| Crystal | Space group | Theory | Result |
|---|---|---|---|
| tantalum gold carbide (Ta₂AuC) | No. 166 | r²SCAN | bulk modulus 229 GPa |
| tantalum ruthenium germanide (TaRuGe) | No. 46 | r²SCAN | electrons per atom (filled shells, Ta 5d) 4.0; band centre from the Fermi level (filled shells, Ta 5d) -3.25 eV; electrons per atom (filled shells, Ru 4d) 7.4; band centre from the Fermi level (filled shells, Ru 4d) -3.13 eV; electrons per atom (filled shells, Ge 4s) 1.3; band centre from the Fermi level (filled shells, Ge 4s) -10.38 eV |
| lutetium plutonium oxide (LuPu₂O₆) | No. 71 | r2SCAN+U | absorption of a small sphere in water (400 to 700 nm) 8.0 μm²/μm³; absorption of a small sphere in water (700 to 1350 nm) 3.2 μm²/μm³ |
| Co2Pt | C2/m | r²SCAN | states at the Fermi level 0.77 per eV per atom |
| Sc₆RuIn₅ intermetallic | No. 65 | r²SCAN | mean Bader charge (Sc) 1.39 e; mean Bader charge (Ru) -2.14 e; mean Bader charge (In) -1.25 e |
| potassium zinc ruthenium fluoride (K₂Zn₃RuF₁₂) | No. 166 | r²SCAN | nearest neighbours (Ru–F) 1.92 Å; nearest neighbours (Zn–F) 1.97 Å; nearest neighbours (K–F) 2.80 Å |
| FeGa2SnO6 | P1 | r2SCAN+U | hole mass (at 23° from b) 15 m_e; hole mass (at 9° from a) 30 m_e |
| potassium cadmium chromium fluoride (KCdCrF₆) | No. 163 | r2SCAN+U | mean spins with what they induce (Cr) 3 μB |
| barium aluminum vanadium oxide (BaAlV₂O₈) | No. 164 | r²SCAN | interband ε2 (0.5 eV) 7.3; interband ε2 (0.75 eV) 2.5; interband ε2 (1 eV) 0.50; interband ε2 (1.25 eV) 0.14; interband ε2 (1.5 eV) 0.15; interband ε2 (2 eV) 0.08 |
| cesium thulium copper selenide (CsTm₂Cu₃Se₅) | No. 63 | r²SCAN | formation energy -1.31 eV per atom |
| RbLiSeO₃·2H₂O | No. 1 | HSE06 | computed band gap 5.98 eV |
| SrCuAl2Si | I4mm | r²SCAN | states at the Fermi level per eV per atom of its element (Sr 4d) 0.32; states at the Fermi level per eV per atom of its element (Cu 3d) 0.063; states at the Fermi level per eV per atom of its element (Al 3p) 0.24; states at the Fermi level per eV per atom of its element (Si 3p) 0.14 |
| V₃Sb(PO₄)₆ | No. 1 | r²SCAN | mean Bader charge (V) 2.40 e; mean Bader charge (Sb) 3.28 e; mean Bader charge (P) 3.91 e; mean Bader charge (O) -1.42 e |
| lithium platinum gallium oxide (Li₄PtGaO₆) | No. 5 | r²SCAN | site moments (Pt) 0.31 μB |
| FeRh₄Zn₂In intermetallic | No. 123 | r²SCAN | permittivity at 633 nm (ε1) 1.7; permittivity at 633 nm (ε2) 25 |
| Pd8Ge2Te | C2/m | r²SCAN | interband ε2 (0.5 eV) 74; interband ε2 (0.75 eV) 49; interband ε2 (1 eV) 29; interband ε2 (1.25 eV) 24; interband ε2 (1.5 eV) 21; interband ε2 (2 eV) 17 |
| rubidium chromium rhenium oxide (RbCrReO₆) | No. 5 | r2SCAN+U shifted to the HSE06 gap | computed onset above band gap 0.00 eV; onset of direct absorption at 10 per μm 2.60 eV; direct absorption at 589 nm 0.00 per μm; efficiency of an ideal solar cell 0.5 μm thick by direct absorption 10.4 % |
| Gd3InO6 | R-3 | HSE06 | computed least direct gap 5.20 eV |
| Ag₂HgGeS₄ | No. 121 | r2SCAN shifted to the HSE06 gap | refractive index at 589 nm (across c) 2.79; refractive index at 589 nm (along c) 2.92 |
| Ba2Ag5Ga4 | C2/m | r²SCAN | volume 24.1 Å³ per atom |
| lutetium copper tungsten oxide (LuCuW₂O₈) | No. 13 | r2SCAN shifted to the HSE06 gap | refractive index at 589 nm (along b) 2.50; refractive index at 589 nm (at 36° from a) 2.83; refractive index at 589 nm (at 11° from c) 3.05 |
| yttrium platinum germanide (Y₂Pt₆Ge) | No. 164 | r²SCAN | electrons per atom (filled shells, Ge 4p) 2.8; band centre from the Fermi level (filled shells, Ge 4p) -4.89 eV |
| Sc₆IrZn₃ intermetallic | No. 11 | r²SCAN | plasma frequency 1.66 eV; rms Fermi velocity 1.81 ×10⁵ m/s; resistivity times mean free path 36.2 ×10⁻¹⁶ Ω m²; lowest plasma frequency 1.44 eV; highest plasma frequency 1.87 eV; resistivity times mean free path along best axis 29.8 ×10⁻¹⁶ Ω m² |
| La13In2 | P-1 | r²SCAN | formation energy -0.17 eV per atom |
| Ag₂Cr₂SiS₆ | No. 12 | r2SCAN shifted to the HSE06 gap | refractive index at long wavelengths 2.67; electronic permittivity 7.11; refractive index at 589 nm 2.91; birefringence at long wavelengths 0.087; birefringence at 589 nm 0.172; onset of direct absorption at 1 per μm 2.79 eV |
| LiAcNbN3 | C2/c | r2SCAN+SOC | valence spin splitting 0.00 meV; valence spin splitting coefficient α 0.00 eV Å; conduction spin splitting 0.00 meV; conduction spin splitting coefficient α 0.00 eV Å |
| Ag₂Bi intermetallic | No. 227 | r²SCAN | states at the Fermi level 0.29 per eV per atom |
| magnesium nickel iridium germanide (Mg₂NiIr₃Ge₄) | No. 115 | r²SCAN | electrons per atom (filled shells, Ge 4p) 3.0; band centre from the Fermi level (filled shells, Ge 4p) -4.62 eV |
| radium vanadium fluoride (Ra₂VF₆) | No. 14 | r2SCAN+U | sizes of spin moments (with spin-orbit coupling, V) 2.23 μB; net spin moment (with spin-orbit coupling) 3.00 μB per formula unit |
| lithium cerium silver sulfide (LiCe₂Ag₃S₆) | No. 12 | r²SCAN | electrons per atom (filled shells, Ag 4d) 9.8; band centre from the valence band top (filled shells, Ag 4d) -3.27 eV; electrons per atom (filled shells, Ce 5d) 2.1; electrons per atom (filled shells, Ce 4f) 1.1; band centre from the valence band top (filled shells, Ce 4f) -1.16 eV; electrons per atom (filled shells, S 3p) 4.7 |
| hafnium zirconium manganese antimonide (Hf₄ZrMnSb₂) | No. 140 | r²SCAN | mean Bader charge (Hf) 1.05 e; mean Bader charge (Zr) 0.80 e; mean Bader charge (Mn) -1.60 e; mean Bader charge (Sb) -1.70 e |
| La₆Ru₂Ag intermetallic | No. 12 | r²SCAN | mean Bader basin volume (La) 27.0 Å³; mean Bader basin volume (Ru) 26.4 Å³; mean Bader basin volume (Ag) 39.0 Å³ |